## Mg2GaGe [C2]
WC results
density of states within about 0.4 eV of the Fermi level: 0.230 states/eV per atom

## InSc₃Sr₂O₈ [Cm]
vdW-DF3-opt1 results
computed smallest direct gap: 3.055 eV

## Cu₂Rh [P-3m1]
vdW-DF-C09 results
density of states within about 0.2 eV of the Fermi level: 0.844 states/eV per atom
mean Fermi velocity: 3.666 10⁵ m/s
Drude plasma energy (mean over directions): 6.691 eV
Drude plasma energy (in the basal plane): 6.899 eV
Drude plasma energy (along c): 6.255 eV
resistivity times mean free path, ρλ (mean over directions): 7.128 10⁻¹⁶ Ω m²

## rock-salt CaO [Fm-3m]
r²SCAN results
static dielectric constant: 14
lab value: static permittivity 11.6

## K2HgBr3Cl [Cm]
GGA-PBEsol results
lowest optical phonon at the zone centre (negative if imaginary): 27.00 cm⁻¹
mean electronic relative permittivity: 3.582
long-wavelength refractive index (mean over directions): 1.893

## GeSi₇ [P-4m2], +3% biaxial strain in the (001) plane
PBEsol0 results
computed smallest direct gap: 1.436 eV

## AlGaSb₂ [Pmm2]
vdW-DF2 results
computed smallest direct gap: 0.466 eV

## HfSnSi₂O₈ [Cmm2]
AM05 results
computed smallest direct gap: 2.674 eV